DFT results

r²SCAN run on Ni2Sc5Te2 [Pnma, no. 62] finished: atomic volume = 20.9 Å³ per atom